Calculated properties

compound  space group  case  theory  result
Ru$_{2}$Al$_{3}$  I4/mmm  vacancy-mediated Mn diffusion, substituting for Al, as a complex with a vacant Al site  DFT (r2SCAN)  Bader charge of Mn in the lowest-energy configuration 0.71 e; m_Mn, lowest-energy state 3.35 μ_B; ground-state relaxation volume -6.1 Å3; shortest Mn-Ru distance in the lowest-energy state 2.64 Å; shortest Mn-Al distance in the lowest-energy state 2.74 Å
IrAl  Pm-3m  substitutional Mn impurity at the Al site (MnAl)  DFT (r2SCAN)  QTAIM atomic charge q(Mn) 0.96 e; atomic magnetic moment of manganese 3.84 μ_B; trace of the relaxation volume tensor 1.3 Å3; minimum Mn-Ir distance 2.63 Å; minimum Mn-Al distance 2.97 Å